Relaxed structures from a DFT study of the aqueous oxidation of the Si-H bond of SiH(SiH3)2-H (a cluster model of silicon) by HO2⁻; 6 further explicit waters, multistep oxidation

They can include metastable forms and fragments. Learned potentials proposed many of the starting structures.

The reactants' complex (21 H, 8 O and 3 Si atoms, charge -1, singlet), relaxed in B3LYP-D4 in a continuum of water:
32
pbc="F F F"
Si -2.139 -0.22 3.134
Si -1.371 -1.249 1.168
Si -2.692 -0.613 -0.665
H 0.056 -0.914 0.946
O 0.546 0.904 -1.6
O 1.898 1.406 -1.85
O 2.475 -2.389 -0.194
O -0.888 1.845 -3.588
O -0.156 2.166 0.549
O 1.733 1.352 2.298
O 0.867 -1.595 -2.215
O 3.247 0.25 0.244
H -1.255 -0.544 4.286
H -2.18 1.257 2.977
H -3.512 -0.695 3.452
H -1.474 -2.726 1.336
H -4.088 -1.076 -0.437
H -2.713 0.861 -0.829
H -2.202 -1.229 -1.926
H 2.415 1.003 -1.105
H 1.835 -2.171 -0.923
H 1.921 -2.693 0.541
H -0.323 1.479 -2.835
H -0.768 1.216 -4.314
H 0.099 1.68 -0.311
H -0.086 3.109 0.343
H 0.997 1.668 1.707
H 1.334 0.67 2.857
H -0.006 -2.013 -2.257
H 0.688 -0.621 -1.973
H 2.742 0.584 1.023
H 2.998 -0.7 0.16

The products' complex (21 H, 8 O and 3 Si atoms, charge -1, singlet), relaxed in B3LYP-D4 in a continuum of water:
32
pbc="F F F"
Si -2.399 -2.61 1.762
Si -2.28 -0.366 1.038
Si -2.211 0.986 2.974
H 1.038 -1.923 -1.173
O -1.002 -0.107 0.082
O 0.104 -1.967 -1.473
O 0.365 0.013 -3.433
O 2.016 2.385 -0.58
O -0.609 1.9 -1.618
O 2.75 -1.393 -0.557
O 1.347 0.361 1.106
O 2.953 0.6 -2.537
H -3.556 -2.834 2.676
H -1.167 -2.995 2.508
H -2.54 -3.567 0.627
H -3.587 -0.068 0.363
H -0.996 0.691 3.787
H -2.17 2.439 2.643
H -3.395 0.763 3.853
H -0.361 -1.312 -0.876
H -0.032 0.742 -2.898
H 0.252 -0.772 -2.845
H 2.419 3.165 -0.171
H 1.846 1.743 0.156
H 0.251 2.248 -1.307
H -0.822 1.177 -0.959
H 2.346 -0.834 0.145
H 2.923 -0.75 -1.283
H 1.289 0.405 2.072
H 0.409 0.17 0.771
H 2.083 0.395 -2.955
H 2.738 1.316 -1.899

An intermediate (21 H, 8 O and 3 Si atoms, charge -1, singlet), relaxed in B3LYP-D4 in a continuum of water:
32
pbc="F F F"
Si -3.317 0.531 -0.916
Si -2.007 -1.406 -0.716
Si -0.804 -2.145 -2.591
H -1.876 -2.099 0.608
O -0.004 0.611 -0.897
O -0.472 -0.422 0.013
O -0.648 0.89 2.374
O 1.673 -1.86 0.781
O 2.675 0.102 -0.96
O 2.916 1.932 1.124
O 0.33 2.902 0.566
O 1.954 -0.017 2.892
H -4.534 0.414 -0.056
H -3.825 0.659 -2.315
H -2.686 1.836 -0.567
H -3.234 -2.275 -1.172
H -1.508 -1.739 -3.845
H 0.613 -1.702 -2.731
H -0.774 -3.639 -2.615
H -0.66 0.366 1.528
H 1.027 0.316 2.839
H -0.457 1.791 2.056
H 0.827 -1.424 0.489
H 1.5 -2.813 0.782
H 0.959 0.386 -1.015
H 2.582 -0.732 -0.455
H 2.656 1.275 1.813
H 2.869 0.776 -0.264
H 2.079 2.412 0.936
H 0.065 3.702 0.089
H 0.125 2.144 -0.037
H 1.954 -0.77 2.262
